Computed values

boundary diffusion of Cu in hcp Ru along the (10-12)[1-210] symmetric tilt boundary | DFT-r2SCAN (remark: this method missed its lab check) | segregation energy from the energetically most favorable site in bulk ruthenium (negative if exothermic) -0.57 eV
V7Al45 intermetallic [C2/m] | optB88-vdW//rev-vdW-DF2 | heat of formation -0.2 eV per atom
Ni(PF3)3 adsorbed on the Al/Ni-terminated NiAl(110) surface | optB88-vdW//rev-vdW-DF2 (remark: the same calculation in rev-vdW-DF2 missed its lab check) | formation energy w.r.t. Ni(s) + HF(g) + PH3(g) + H2(g) -7.22 eV
S at the Σ13 (320)[001] symmetric tilt grain boundary in fcc Cu, one solute atom per 0.69 nm² | RPBE (remark: only its sign in r2SCAN was checked against measurements) | free-surface minus interface segregation energy per solute atom (Rice-Wang, negative = embrittling), with the most stable site on either fracture surface -1.57 eV
unsupported (001) nanosheet comprising 6 cationic layers of orthorhombic Pca21-Hf0.5Zr0.5O2, polar axis c, Hf and Zr in alternate planes, 1×2 cell, with 2 × (OH⁻ added on the positive face and H⁺ added on the negative face), doped with 2 La for Hf and 1 O vacancy per 53 Å² cell, dopants in the outermost cation layer at the polarization's positive face | r2SCAN+rVV10 (remark: not checked against measurements; includes a lasting rearrangement of the host) | La dissolution energy from hexagonal-phase La2O3, with monoclinic HfO2 as by-product -0.798 eV per La
single gas-phase pair of neutral Pd and Ag atoms, lowest-energy electronic solution found, vs. two non-interacting atoms | scalar-relativistic ωB97M-V (remark: not checked against measurements) | pair potential V(r) at r = 1.4 Å 41.19 eV | pair potential V(r) at r = 1.5 Å 26.62 eV | pair potential V(r) at r = 1.6 Å 16.92 eV | pair potential V(r) at r = 1.8 Å 6.377 eV | pair potential V(r) at r = 2 Å 1.840 eV | pair potential V(r) at r = 2.2 Å -0.079 eV
Mo(CO)(NO) adsorbed on the Mo (110) facet | RPBE//rev-vdW-DF2 (remark: the same calculation in rev-vdW-DF2 missed its lab check) | formation energy w.r.t. Mo(s) + CH4(g) + H2O(g) + NH3(g) + H2(g) 2.88 eV
HCN adsorbate on Al-terminated γ-TiAl (110) | rev-vdW-DF2 (remark: this method missed its lab check on binding energies) | harmonic Gibbs free energy of adsorption at 10 Pa and 200 °C -1.28 eV | harmonic Gibbs free energy of adsorption at 10 Pa and 300 °C -1.03 eV | harmonic Gibbs free energy of adsorption at 10 Pa and 400 °C -0.77 eV
bare monoclinic HfO2(-111), Cl atom (bonded to 2 Hf of the surface) of the adsorbed product of the step MoO2Cl2 → MoO2Cl* + Cl*, coverage 0.76 per nm² | HSE06 ΔSCF on r2SCAN+rVV10 geometries (remark: not checked against measurements; the product may have lower forms) | Cl 2p3/2 binding energy shift relative to Cl bonded to Mo in gas-phase MoO2Cl2 -3.13 eV
dititanium nitride (Ti2N) [P42/mnm], Al-on-Ti substitution (Al(Ti)), rich limits from the elemental reference phases or the onset of spontaneous vacancy formation, neglecting secondary compound phases | optB86b-vdW on r2SCAN geometries (remark: not checked against measurements) | solution energy of Al under Ti-rich conditions, relative to bulk Al 1.85 eV | solution energy of Al under N-rich conditions, relative to bulk Al -0.32 eV
Al-doped, O-deficient anatase TiO2 (2 Al_Ti + 1 V_O in 8 f.u.), lowest arrangement found, (001) film at 0% biaxial strain, space group P-1, the ideal anatase cell's axes a ≤ b, single domain at 0 K and fixed strain | DFT (LDA) (remark: the same calculation in r2SCAN+rVV10 missed its lab check; the anatase cell is partly reconstructed; its symmetry isn't settled) | large-signal out-of-plane permittivity over ±1 MV/cm 18.5 | induced OOP polarization at a bias field of 1 MV/cm 1.55 μC cm⁻² | volumetric energy storage density (ESD) at 1 MV/cm applied across the film thickness 0.77 J/cm³
dissociation of adsorbed SiI2OCH(CH3)2 into SiIOCH(CH3)2* and I* on Si-terminated C54 TiSi2(111) | r2SCAN+rVV10//rev-vdW-DF2 (remark: not checked against measurements) | reaction energy with each species adsorbed separately -0.03 eV
wurtzite ZnO with Sr on 25% of the cation sites, stress-free, one quasi-random Zn36Sr12O48 cell, uniform polarization reversal through the layered hexagonal structure | r2SCAN+rVV10 | mean anion–cation relative displacement 1.196 Å | average effective charge carried by an anion during switching -2.01 e
solid Ga2(NEt2)2(tBu)Cl3, molecular solid, P21/c, 4 f.u. per primitive cell | rev-vdW-DF2 | smallest intermolecular Ga–C separation 4.30 Å
Si0.5Ge0.5(100)-(2×1) with the dangling bond of each dimer atom saturated by one H, reaction Ru(tmm)(CO)3 → Ru(tmm)(CO)2* + CO (Ru(tmm)(CO)3 = tricarbonyl(trimethylenemethane)ruthenium), surface cell area 1.22 nm², p = 10 Pa | transition-state theory on HSE06-D3(BJ)//r2SCAN+rVV10 (remark: r2SCAN+rVV10 missed its lab check on sticking probabilities; one random arrangement of the alloy; with estimated vibrations) | log10 of the net rate per site in s⁻¹ at 150 °C, ignoring competing reactions -17.4 | log10 of the net rate per site in s⁻¹ at 250 °C, ignoring competing reactions -14.2 | log10 of the net rate per site in s⁻¹ at 350 °C, ignoring competing reactions -12.0 | log10 of the net rate per site in s⁻¹ at 450 °C, ignoring competing reactions -10.4
dehydrated a-SiO2 (strained, exposed Si sites, 1.4 free OH nm⁻²), F atom (in C4F6; bonded to C; F-C 1.36 Å; one of 4 alike) of reacted hexafluorobutadiene (inserted into a surface Si-O bond), surface coverage 0.69 nm⁻² | PBEsol ΔSCF on r2SCAN+rVV10 geometries (remark: not checked against measurements; one small patch, and a learned potential made the glass; the surface is metastable, as it has a lower form; other products may be lower) | F 1s core-level shift relative to F bonded to C in gas-phase C4F6 (heavy-atom neighbor at 1.31 Å) -1.68 eV
amorphous Si3N4 with surface densities of 4.3 NH2 and 4.3 NH per nm², octylphosphonic acid adsorbed, surface cell area 2.33 nm², p = 10 Pa | transition-state theory on rev-vdW-DF2//r2SCAN+rVV10 (remark: not checked against measurements; one patch of a glass that a learned potential made; the slab has a lower form) | base-10 logarithm of the equilibrium fractional coverage of the intact adsorbate at 250 °C, without reactions -1.2
HfCp2Me2 adsorbed on TiN(111), with a full layer of O in the places of the next N, and H on one O in three, intact molecule, surface coverage 1.08 nm^-2 | vdW-DF2 (remark: not checked against measurements; an idealized termination) | adsorption energy (negative if bound) -0.82 eV
amorphous quaternary In-Si-Zn-O oxide, In:Si:Zn = 3:1:2 by atom count | DD-PBE0 (remark: a learned potential made the glass; not checked against measurements; larger cells give narrower gaps) | computed band gap including tail states 3.53 eV
single gas-phase pair of neutral Ar and Sn atoms, lowest state found, E_int/V_nn, with V_nn the nuclear repulsion energy | scalar-relativistic r2SCAN (remark: not checked against measurements) | screening function at an interatomic distance of 2 Å 0.000533 | screening function at an interatomic distance of 2.2 Å 0.000263 | screening function at an interatomic distance of 2.4 Å 0.000120 | screening function at an interatomic distance of 2.6 Å 4.65e-05 | screening function at an interatomic distance of 2.8 Å 1e-05 | screening function at an interatomic distance of 3 Å -6.29e-06
hydroxylated wurtzite ZnO(0001) with 5.6 bridging OH/nm², reaction O-H* + Zr(NMe2)4 → O-Zr(NMe2)3* + HNMe2 (first ligand exchange), 1.08 nm² surface cell | rev-vdW-DF2//r2SCAN+rVV10 (remark: r2SCAN+rVV10 missed its lab check on barriers; other bonds change too; the polar slab has an unscreened field) | activation energy from the start of the reaction path 0.15 eV | transition state energy with respect to the isolated reactants -2.30 eV | backward barrier from the adsorbed products 0.74 eV | energetic span of the reaction path, desorption included (largest rise from any state to a later one) 0.35 eV
formation of SiH2N(C(CH3)(NCH(CH3)2))(CH(CH3)2)* and H* from SiH3N(C(CH3)(NCH(CH3)2))(CH(CH3)2)* on the CoSi2(111) surface terminated by Si atoms | rev-vdW-DF2 (remark: not checked against measurements) | reaction energy with each species adsorbed separately -1.47 eV
diamond-cubic Ge [Fd-3m], Ag on Ge's site | DFT-r2SCAN (remark: the spin is unsure) | number of unpaired electrons in the +1 charge state 0.0 | number of unpaired electrons in the 0 charge state 1 | number of unpaired electrons in the -1 charge state 0.0 | number of unpaired electrons in the -2 charge state 1 | m_loc(Ag), q = 0, PAW-sphere projection 0.10 μ_B | m_loc(Ag), q = -2, PAW-sphere projection 0.11 μ_B
[In(CH2N5)(CH3N5)(OH)(H2O)3]⁺(aq), octahedral, singlet, ligand bound by 2 ring N, protonated at ring N; ligand, in any protonation state: 5-aminotetrazolate | ωB97M-V/SMD//B3LYP-D4 with no outer waters | lowest Wiberg bond order from In to the ligand's ring N 0.36 | highest Wiberg bond order from In to the ligand's ring N 0.41 | WBI of the In–O(hydroxide) bond 0.56 | smallest In–O(water) Wiberg bond index (WBI) 0.26 | max Wiberg BO for In–aqua bonds 0.28
single gas-phase pair of neutral Ag and Ta atoms, lowest-energy electronic solution found, vs. two non-interacting atoms | scalar-relativistic r2SCAN (remark: not checked against measurements) | pair potential V(r) at r = 0.9 Å 397.9 eV | pair potential V(r) at r = 1 Å 242.5 eV
gas-phase reaction Al(CH3CH(CH2)CH3)2(Me-amd) → Al(CH3CH(CH2)CH2)(Me-amd) + CH3CH(CH3)CH3, Me-amd: N,N'-dimethylacetamidinate | transition-state theory on CCSD(T)//PBE0-D3(BJ) with Lindemann falloff (remark: the same calculation in ωB97M-V missed its lab check on main-group rates) | log10 of the rate coefficient in s⁻¹ at 300 °C with N2 as bath gas at 100 Pa -10.2
zinc-blende GaP [F-43m], Mo on Ga's site | r2SCAN with HSE06 band edges | highest stable charge state 1 e | lowest thermodynamically stable charge state -1 e
bare tungsten(110), (cyclopentadienyl)tris(dimethylamido)hafnium adsorbed on a full inhibitor layer of butanal (bound by butanal → C4H7O* + ½ H2; 4.0 per nm²), less one molecule per cell,, 1.48 nm² supercell | transition-state theory on r2SCAN+rVV10 (remark: not checked against measurements; with estimated vibrations) | Arrhenius activation energy of molecular desorption at 250 °C 0.94 eV | log₁₀ of the Arrhenius prefactor for desorption of the intact molecule, in s⁻¹, at 250 °C 19.1 | base-10 logarithm of the rate constant for desorption of the intact molecule in s⁻¹ at 150 °C 7.9 | base-10 logarithm of the rate constant for desorption of the intact molecule in s⁻¹ at 250 °C 10.1 | base-10 logarithm of the rate constant for desorption of the intact molecule in s⁻¹ at 350 °C 11.5
amorphous InGaZnO4 (cooled at 3 K/ps), In atom (neighbours O at 2.05, 2.09, 2.12, 2.18 and 2.19 Å; nearest metal In at 3.08 Å; 2.38 Å from the defect) at an O vacancy (charge +2; the missing O was bonded to 2 In, 1 Ga and 1 Zn; nearest metals In at 2.4 Å, In at 2.5 Å, Zn at 2.5 Å, Ga at 2.9 Å and Ga at 3.4 Å) | r2SCAN ΔSCF (remark: not checked against measurements; a learned potential made the glass; without the cell's charged background, about 0.2 eV higher per unit of positive charge) | In 3d core-level shift (CLS) from the mean In binding energy in the pristine film 0.40 eV
gaseous Sn(O)H, name: hydridooxotin | ωB97M-V without VV10//ωB97X-D3(BJ) (remark: not checked against measurements) | α_iso (static, electronic) 7.58 Å³
amorphous In-Ga-Zn oxide (In:Ga:Zn = 2:3:1), O atom (neighbours Ga at 1.81 Å (which has 4 O), Ga at 1.83 Å (4 O), In at 2.41 Å (5 O); 3.91 Å from the defect) at an O vacancy holding two H (charge 0; as two H on metals; the missing O was bonded to 2 In, 1 Ga and 1 Zn; nearest metals In at 1.8 Å, Ga at 2.1 Å, Zn at 2.4 Å, In at 2.4 Å and In at 3.4 Å) | HSE06 on r2SCAN geometries (remark: such values missed their lab check; a learned potential made the glass) | ¹⁷O quadrupole coupling C_Q (eQV_zz/h) 5.12 MHz | quadrupolar asymmetry parameter η_Q 0.65
single gas-phase pair of neutral As and Cs atoms, stationary Cs atom bombarded by As at the stated lab energy, classical treatment, repulsive wall only, lowest state found | scalar-relativistic r2SCAN (remark: not checked against measurements) | nuclear stopping cross section per target atom at a projectile energy of 156 eV 379 eV Å² | nuclear stopping cross section per target atom at a projectile energy of 469 eV 696 eV Å² | nuclear stopping cross section per target atom at a projectile energy of 1564 eV 1270 eV Å² | nuclear stopping cross section per target atom at a projectile energy of 4691 eV 1980 eV Å²